Task: estimate the ωB97M-V//ωB97X-D3(BJ) result for the gas-phase dissociation MnCp(CO)2(NH3)⁺ → MnCp(CO)2⁺ + NH3 (remark: not checked against measurements; the double hybrid and the other functionals disagree; a ground state's spin is unsure).
Answer: dissociation energy at 0 K 1.47 eV

Q: What does rev-vdW-DF2 give for C on Se's site beside C on Se's site across the layer in free-standing monolayer 2H-WSe2 (remark: a lower bound, as the guest's own compounds aren't counted; not checked against measurements)?
A: The formation energy when neutral (W-rich, with C from graphite) is 4.24 eV and the formation energy when neutral (Se-rich, with C from graphite) is 5.72 eV.

Q: What does PBEsol give for Ga on Al's site at the 1/2⟨110⟩ 60° dislocation in Al (Fm-3m) (Burgers vector 1/2⟨110⟩, line along ⟨110⟩, glide plane (111), one defect per 8.5 Å of line) (remark: the same calculation in r2SCAN missed its lab check)?
A: The binding energy to the dislocation (positive if they attract) is 0.08 eV.

Q: What does r²SCAN+rVV10 give for the band of the O-H stretch of weakly hydrogen-bonded OH bonded to Si (the lower in wavenumber of 2 such; one mode per cell) at the reacting site after the step O-SiMe3* + AlMe3 → O-AlMe2* + SiMe4 (earlier: SiMe3(NMe2) binds at O-H and loses NMe2 as HNMe2) on α-cristobalite SiO2(101) with 4.9 single silanols per nm² (1.6 nm² cell) (remark: the product may have lower forms)?
A: The mean length of the stretching bonds is 0.966 Å, the Cartesian force constant between the bond's two atoms (along the bond) is 47.3 eV/Å² and the hydrogen-bond length from H to C is 2.28 Å.

Q: What does HSE06 give for the (In_Ge + V_Ge) complex in Ge-I (N↑ − N↓ equivalent to 1 μB at q = 0 and 0 μB at q = -1) (remark: it has rearranged away from the named sites; a lower electronic state was found; the spin is unsure; depends on the cell's size; from an extrapolated curve; such barriers missed their lab check, and real ones can be far lower)?
A: The classical capture barrier from the configuration-coordinate curves (hole capture at charge -1) is 0.20 eV.

Task: estimate the HSE06 result for the (Be_Ga + Mn_Ga) complex in α-GaN (charge -1, spin 2, about Cs symmetry, nucleus: Mn with 4 N at 1.92 to 2.04 Å, part of the defect and with the most spin) (remark: transition-metal guests' couplings missed their lab check; the orbital term is left out, and may be large).
Answer: principal ⁵⁵Mn hyperfine value (smallest in size) -48.5 MHz, principal ⁵⁵Mn hyperfine value (middle in size) -96.8 MHz, principal ⁵⁵Mn hyperfine value (largest in size) -147 MHz and core-polarization part of the isotropic ⁵⁵Mn hyperfine coupling -238 MHz

Q: What does rev-vdW-DF2 give for an ordered monolayer of the thiol C4H10S (R-SH → RS* + ½ H2, R = butyl) on (0001) face of bare titanium (molecular coverage 5.39 nm⁻², 2 per periodic cell) (remark: this kind of calculation missed its lab check; r2SCAN+rVV10's magnetism here may be an artefact; without spin, though the layer may be magnetic)?
A: The monolayer thickness (from the uncoated surface's top atom to the molecules', not counting H) is 6.6 Å.

Task: estimate the PBEsol on r²SCAN+rVV10 geometries result for a polar o-phase (Pca21) ZrO2 (011) film with 8 layers of metal ions and vacuum on both sides (c-axis polarization, per 38 Å² cell: 2 extra F⁻ on the positive side, 2 F in place of O on the negative side) (remark: not checked against measurements; includes the effect of the field from its faces' net charge; the bare film is only metastable; it may have no barrier to the lower form; only metastable).
Answer: energy change from the bare film (per pair of charges put on the faces, taking up HF and giving off H2O, negative if favorable) -2.339 eV

Task: estimate the PBEsol molecular dynamics result for the N knock-on in cubic BN (F-43m) ([0.75 0.4 1] knock-on in a 184-atom cell at 0 K, 4-fold coordinated by B, launched 54° from the vector to a bonded neighbour, initial line of flight passing 0.9 Å from the N atom 2.4 Å ahead) (remark: not checked against measurements).
Answer: threshold displacement energy (for any lasting damage) 28.4 eV

Task: estimate the r²SCAN + T-matrix and Boltzmann transport result for Hf on Al's site in AlSb (F-43m) (charge +1, no free-carrier scattering) (remark: this method missed its lab check on dopants that give free carriers; the defect's scattering is probably a little low).
Answer: lattice thermal conductivity at 300 K (1e17 defects/cm³) 62.5 W/(m K), lattice thermal conductivity at 300 K (1e18 defects/cm³) 59.7 W/(m K), lattice thermal conductivity at 300 K (1e19 defects/cm³) 45.3 W/(m K), lattice thermal conductivity at 300 K (1e20 defects/cm³) 20.0 W/(m K) and lattice thermal conductivity at 300 K (1e21 defects/cm³) 6.32 W/(m K)

Task: estimate the PBEsol on HSE06 geometries result for the (Sn_Si + Ni_i) complex in diamond cubic Si (charge +1, spin 1/2, about Cs symmetry, nucleus: Si with 4 Si at 2.36 Å, 5.9 Å from the atom with the most spin, mean of 2 alike) (remark: sensitive to the k-mesh).
Answer: net spin on the atom (in its Voronoi cell) 0.015 electrons

Task: estimate the LDA result for perovskite CaTiO3 with 1 substitutional W_Ti and 1 V_Ca in 8 formula units (most stable configuration found, fully relaxed, P1 symmetry, pseudocubic a ≤ b ≤ c, clamped single-domain values at 0 K) (remark: the same calculation in r2SCAN+rVV10 missed its lab check; the perovskite cell's tilts and polarity may come from its cation order; the cell is polar, so this may be a frozen ferroelectric's response; r2SCAN+rVV10 overestimates undoped CaTiO3's permittivity).
Answer: lowest principal static permittivity 120, middle principal static permittivity 129 and highest principal static permittivity 159

Task: estimate the r²SCAN+rVV10 result for a shorted thin-film capacitor of wurtzite-structured Al0.67Sc0.33N(0001) with Ti-terminated TiN(111) as top and bottom electrodes (8 cation planes thick, ordered alloy with zigzag chains of the rarer cation, rock-salt TiN strained to fit the film, abrupt single-domain model, with 1/3 N removed and 1/3 O added for each outermost cation at its top interface, polarized away from the top interface) (remark: not checked against measurements; the electrode is strained by up to 5.6%; includes any change in the interface's reconstruction).
Answer: energy change from the stoichiometric interface (relative to N2 and O2 at 0 K, uncorrected) -2.01 eV per N replaced

Q: What does optB88-vdW//rev-vdW-DF2 give for the reaction Hf(N(CH3)2)3(NH3)(Cp)* → Hf(N(CH3)2)3(Cp)* + NH3* on Hf/N-terminated HfN(100) (remark: this method puts whole depositions too far uphill)?
A: The reaction energy (each species adsorbed separately) is -0.50 eV.

Task: estimate the HISS result for the oxygen-vacancy–chlorine complex near the interface of Al2O3-capped cation-terminated In0.5Ga0.5As(001) (0.1 Å into the In0.5Ga0.5As from interface 1, its upper cation-terminated (001) face against Al2O3) (remark: one site in one model; includes a wider rearrangement of the stack; not checked against measurements).
Answer: binding energy (positive if bound) relative to a free Cl atom (charge +1 before and after) 3.42 eV, binding energy (positive if bound) relative to a free Cl atom (Fermi level at the VBM of In0.5Ga0.5As) 3.15 eV, binding energy (positive if bound) relative to a free Cl atom (Fermi level at mid-gap of In0.5Ga0.5As) 2.73 eV and binding energy (positive if bound) relative to a free Cl atom (Fermi level at the CBM of In0.5Ga0.5As) 2.31 eV

Q: What does HSE06 give for the (Mg_Hf + Ta_Hf) complex in ferroelectric orthorhombic HfO2 (charge -2, spin 1/2, about C1 symmetry, nucleus: Hf with 7 O at 2.05 to 2.25 Å, 3.56 Å from the atom with the most spin) (remark: hardly checked against measurements for such a metal; the electron may be partly the host's own; the isotropic part lacks core polarization)?
A: The isotropic ¹⁷⁷Hf hyperfine coupling a is 8.50 MHz and the axial ¹⁷⁷Hf hyperfine coupling b (A∥ = a + 2b) is -0.26 MHz.